Task: estimate the GGA-PBEsol result for Fe3 Pd4 in #146.
Answer: calculated band-gap energy 0.0 eV

Task: estimate the GGA-PBEsol result for As1 F1 Sr1 in #63 (fixed BaAsF cell).
Answer: calculated band-gap energy 0.0 eV

Q: What does HSE06 hybrid DFT give for Cu1 Ga2 P1 Se2 in #119 (fixed CuIn2PSe2 cell)?
A: The calculated band-gap energy is 0.6 eV.

Q: What does rVV10 give for C7H6FN3O4S2 in P1 (remark: doubtful: the cell isn't fully relaxed)?
A: The calculated band-gap energy is 3.4 eV.

Q: What does HSE06 hybrid DFT give for Mg1 S2 Zn1 in #156?
A: The calculated band-gap energy is 3.6 eV.

Q: What does rMS-RPBEl give for C1 S2 in #136?
A: The calculated band-gap energy is 3.2 eV.

Q: What does HSE06 hybrid DFT give for Te1 Zn1 in #62?
A: The calculated band-gap energy is 2.2 eV.
Experimentally, Te1 Zn1 (cubic, F-43m) has a band gap of 2.2 eV (298 K).

Task: estimate the HSE06 hybrid DFT result for Cu1 Gd1 O2 in #166.
Answer: calculated band-gap energy 3.9 eV